## the reaction MoO2(acac)2* → MoO2(CH3C(O)CHC(CH2)O)(acac)* + H* on Mo(321) precovered with 7.8 O per nm², 1.67 nm² cell, acac: acetylacetonate
rev-vdW-DF2 results
C-H distance in the transition state (breaking bond): 1.51 Å
magnitude of the transition state's imaginary frequency (rigid slab): 958 cm-1
net Bader charge on the adsorbate in the transition state: -2.17 e
zero-point correction to the forward barrier: -0.13 eV

## reaction Cu(dmap)* → Cu(CH3N(CH2)CH2CH(CH3)O)* + H* on Al/Cu-terminated θ-CuAl2(101), dmap: 1-dimethylamino-2-propoxide
rev-vdW-DF2 results
C-H distance in the transition state (breaking bond): 2.04 Å
magnitude of the transition state's imaginary frequency (rigid slab): 127 cm-1
net Bader charge on the adsorbate in the transition state: -1.53 e
zero-point correction to the forward barrier: -0.20 eV

## surface reaction HCOOH_ads → COOH_ads + H_ads on Ir(111) with 2.9 × 10¹⁴ cm⁻² of preadsorbed PF₃, 1.03 nm² cell
rev-vdW-DF2 results
C-H distance in the transition state (breaking bond): 1.19 Å
magnitude of the transition state's imaginary frequency (rigid slab): 353 cm-1
net Bader charge on the adsorbate in the transition state: -0.20 e
zero-point correction to the forward barrier: -0.08 eV

## surface reaction HCOOH_ads → COOH_ads + H_ads on Ru(0001) with 2.9 × 10¹⁴ cm⁻² of preadsorbed CH₂CHCH₂, 1.02 nm² cell
rev-vdW-DF2 results
C-H distance in the transition state (breaking bond): 1.39 Å
magnitude of the transition state's imaginary frequency (rigid slab): 466 cm-1
net Bader charge on the adsorbate in the transition state: -0.64 e
zero-point correction to the forward barrier: -0.12 eV

## reaction cyclo[CCCHCHCHCH]* → cyclo[CCCCHCHCH]* + H* on Si-terminated tetragonal WSi2(112) precovered with 14.5 Si per nm², 1.24 nm² cell
rev-vdW-DF2 results
remark: the barrier may be far too high, as the path may not begin at the reactant's lowest pose; the surface itself rearranges; the search may have missed a lower arrangement of the layer
C-H distance in the transition state (breaking bond): 1.60 Å
magnitude of the transition state's imaginary frequency (rigid slab): 805 cm-1
net Bader charge on the adsorbate in the transition state: -2.49 e
zero-point correction to the forward barrier: -0.21 eV

## the reaction CH2CCHC(CH2)O* → CH2C(O)CHCCH* + H* on Al/Ru-terminated RuAl(110)
rev-vdW-DF2 results
C-H distance in the transition state (breaking bond): 1.52 Å
magnitude of the transition state's imaginary frequency (rigid slab): 790 cm-1
net Bader charge on the adsorbate in the transition state: -1.69 e
zero-point correction to the forward barrier: -0.14 eV

## dissociation of adsorbed CH₃C(CH₂)(CH₃)NH₂ into adsorbed CH₃C(CH₂)₂NH₂ and H on Pt(111)
rev-vdW-DF2 results
C-H distance in the transition state (breaking bond): 1.45 Å
magnitude of the transition state's imaginary frequency (rigid slab): 893 cm-1
net Bader charge on the adsorbate in the transition state: 0.29 e
zero-point correction to the forward barrier: -0.13 eV

## the reaction CH2CCH2O* → CHCCH2O* + H* on Co(0001)
rev-vdW-DF2 results
C-H distance in the transition state (breaking bond): 1.36 Å
magnitude of the transition state's imaginary frequency (rigid slab): 533 cm-1
net Bader charge on the adsorbate in the transition state: -1.22 e
zero-point correction to the forward barrier: -0.13 eV

## the reaction Rh(CH2CHCHCH2)(Cp)* → Rh(cyclo[CCHCHCHCH])(CH2CHCHCH2)* + H* on Rh(211) precovered with 7.9 O per nm², 1.78 nm² cell
rev-vdW-DF2 results
remark: the surface itself rearranges; the layer rearranges into a higher form than its reference, and a lower one may exist
C-H distance in the transition state (breaking bond): 1.65 Å
magnitude of the transition state's imaginary frequency (rigid slab): 530 cm-1
net Bader charge on the adsorbate in the transition state: 0.24 e
zero-point correction to the forward barrier: -0.18 eV

## Ni(iPr-amd)2* → Ni(CH₃CH(CH₃)NC(CH₃)NC(CH₃)CH₃)(iPr-amd)* + H* on Al/Ni-terminated NiAl(110) at a CH₃CH(CH₂)CH₃ precoverage of 1.8 nm⁻², 1.64 nm² cell, iPr-amd: N,N'-diisopropylacetamidinate
rev-vdW-DF2 results
C-H distance in the transition state (breaking bond): 1.78 Å
magnitude of the transition state's imaginary frequency (rigid slab): 477 cm-1
net Bader charge on the adsorbate in the transition state: -0.64 e
zero-point correction to the forward barrier: -0.22 eV